First-principles data

We ran transition-state theory on optB88-vdW//r2SCAN+rVV10 on the reaction Ru(tmm)(CO)3 → Ru(tmm)(CO)2* + CO (Ru(tmm)(CO)3 = tricarbonyl(trimethylenemethane)ruthenium) at a full inhibitor layer of bis(dimethylamino)dimethylsilane (bound by SiMe2(NMe2)2 + H* → SiC4H12N* + C2H7N; 2.3 per nm²) on hydroxylated m-ZrO2(-111) slab carrying 4.5 bridging OH per nm² (1.33 nm² supercell, gas pressure 10 Pa) (remark: not checked against measurements; from a constrained structure, not a true saddle; the final products' energy is unknown; the reference layer relaxed to a lower form; with estimated vibrations) and found that its log10 of the net turnover frequency in s⁻¹ at 150 °C, neglecting competing reactions is -65.3, its log10 of the net turnover frequency in s⁻¹ at 250 °C, neglecting competing reactions is -53.0 and its log10 of the net turnover frequency in s⁻¹ at 350 °C, neglecting competing reactions is -44.6.
When the reaction [C4H9S]* + AlEt3 → Et* + [C4H9S]AlEt2 (AlEt3 = triethylaluminium) at a full inhibitor layer of butanethiol (bound by BuSH → C4H9S* + ½ H2; 5.9 per nm²), less one molecule per cell, on bare Mo(110) (1.54 nm² cell, gas at 10 Pa) is calculated with transition-state theory on r2SCAN+rVV10 (remark: not checked against measurements; a higher saddle may lie on the way; from a constrained structure, not a true saddle; the separated products may be too high; the top may be a constrained point on the way into the layer; with estimated vibrations), the log10 of the net turnover frequency in s⁻¹ at 150 °C, neglecting competing reactions is -20.2, the log10 of the net turnover frequency in s⁻¹ at 250 °C, neglecting competing reactions is -16.9 and the log10 of the net turnover frequency in s⁻¹ at 350 °C, neglecting competing reactions is -14.6.
When the reaction [C2H5O]* + MoO2Cl2 → Cl* + [C2H5O]MoO2Cl* at a full inhibitor layer of ethanol (bound by EtOH → C2H5O* + ½ H2; 5.7 per nm²), less one molecule per cell, on Ru(0001) (clean surface) (1.57 nm² supercell, gas pressure 10 Pa) is calculated with transition-state theory on r2SCAN+rVV10 (remark: not checked against measurements; the adsorbed precursor is ionized, so this holds only at about one per cell; the product can fall back, so it assumes a further step that takes 1 s; with estimated vibrations), the log10 of the net turnover frequency in s⁻¹ at 250 °C, neglecting competing reactions is 4.2, the log10 of the net turnover frequency in s⁻¹ at 400 °C, neglecting competing reactions is 4.1 and the log10 of the net turnover frequency in s⁻¹ at 550 °C, neglecting competing reactions is 1.6.
When the reaction AlCl3 → AlCl2* + Cl* on bare Cu(111) (0.88 nm² cell, gas at 10 Pa) is calculated with transition-state theory on optB88-vdW//r2SCAN+rVV10 (remark: r2SCAN+rVV10 missed its lab check on sticking probabilities; the product can fall back, so it assumes a further step that takes 1 s), the log10 of the net turnover frequency in s⁻¹ at 150 °C, neglecting competing reactions is -1.8, the log10 of the net turnover frequency in s⁻¹ at 250 °C, neglecting competing reactions is -2.0, the log10 of the net turnover frequency in s⁻¹ at 350 °C, neglecting competing reactions is -3.4 and the log10 of the net turnover frequency in s⁻¹ at 450 °C, neglecting competing reactions is -4.5.